Computed values

Task: estimate the r2SCAN result for orthorhombic BeSiN2.
Answer: lattice thermal conductivity along the most conductive direction at 300 K (BTE, r2SCAN) 152.62 W/m·K

Q: What does r2SCAN give for tetragonal ordered Na0.5Li0.5BeAs [P4/nmm, no. 129] (temperature: 300)?
A: The lattice thermal conductivity along the most conductive direction at 300 K (BTE, r2SCAN) is 7.64 W/m·K, the average LTC at 300 K excluding isotope scattering, from r2SCAN Boltzmann transport calculations is 5.86 W/m·K, the four-phonon scattering rate of heat-carrying phonons normalized to their total rate at 300 K (Boltzmann equation, r2SCAN functional) is 11.8 %, the mean free path above which phonons carry half of the heat at 300 K (Boltzmann transport, r²SCAN) is 14.2 nm, the κL along a at 300 K (BTE, r2SCAN) is 7.64 W/m·K and the lattice thermal conductivity along the b axis at 300 K (BTE, r2SCAN) is 7.64 W/m·K.

Task: estimate the r2SCAN result for orthorhombic MgZn2As2 [Ibca, no. 73].
Answer: lattice thermal conductivity along the most conductive direction at 300 K (BTE, r2SCAN) 1.70 W/m·K, average LTC at 300 K excluding isotope scattering, from r2SCAN Boltzmann transport calculations 1.59 W/m·K, four-phonon scattering rate of heat-carrying phonons normalized to their total rate at 300 K (Boltzmann equation, r2SCAN functional) 11.0 %, mean free path above which phonons carry half of the heat at 300 K (Boltzmann transport, r²SCAN) 44.8 nm, κL along a at 300 K (BTE, r2SCAN) 1.70 W/m·K and lattice thermal conductivity along the b axis at 300 K (BTE, r2SCAN) 1.55 W/m·K

Task: estimate the r2SCAN+rVV10 result for monoclinic NaAgIn2Se4 [P2/m, no. 10].
Answer: lattice thermal conductivity along the most conductive direction at 300 K (BTE, r2SCAN) 1.09 W/m·K